The F-F pair (F_O–F_O) in low quartz (silicon(IV) oxide) (charge +1, spin 1/2, about C1 symmetry, nucleus: O with 2 Si at 1.59 to 1.63 Å, 1.59 Å from the atom with the most spin, the higher in isotropic coupling's size of 2 such) was studied in HSE06 hybrid DFT (remark: this charge is never the stable one), where its isotropic hyperfine parameter a for ¹⁷O equals -48.6 MHz, its uniaxial hyperfine constant b of the oxygen-17 nucleus (A∥ = a + 2b) equals -13.9 MHz, its ¹⁷O CQ equals -5.00 MHz, its asymmetry parameter η equals 0.25, its integrated spin magnetization in the atom's Voronoi volume equals 0.083 electrons and its atomic s spin population ρs (PAW sphere) equals 0.006 electrons. Mo incorporated on the Hf sublattice in monoclinic hafnium(IV) oxide in P21/c (charge -1, spin 3/2, about C1 symmetry, nucleus: O with 3 Hf at 2.08 to 2.13 Å, 2.69 Å from the atom with the most spin) was studied in DD-PBE0 on HSE06 geometries, where its isotropic hyperfine parameter a for ¹⁷O equals -11.3 MHz, its uniaxial hyperfine constant b of the oxygen-17 nucleus (A∥ = a + 2b) equals -1.85 MHz, its ¹⁷O CQ equals 1.75 MHz and its integrated spin magnetization in the atom's Voronoi volume equals 0.051 electrons. Within r2SCAN on HSE06 geometries, the O-O pair (O_i–O_i) in sapphire (aluminum(III) oxide) (charge -1, spin 1/2, about C1 symmetry, nucleus: O with 3 Al at 1.85 to 1.91 Å and 1 O at 1.90 Å, part of the defect and with the most spin) (remark: this charge is never the stable one; in a test radical the isotropic part was over 25% off the all-electron value) is found to have an isotropic hyperfine parameter a for ¹⁷O of -68.5 MHz and a uniaxial hyperfine constant b of the oxygen-17 nucleus (A∥ = a + 2b) of -81.3 MHz.